DD-PBE0 on HSE06 geometries gives C on N's site next to Y on Al's site in wurtzite AlN [P63mc] (charge 0, spin 1/2, about C3v symmetry, nucleus: Al with 4 N at 1.89 to 1.95 Å, 7.15 Å from the atom with the most spin) (remark: the isotropic part lacks core polarization) an isotropic ²⁷Al hyperfine coupling a of 1.02 MHz and an axial ²⁷Al hyperfine coupling b (A∥ = a + 2b) of 0.26 MHz.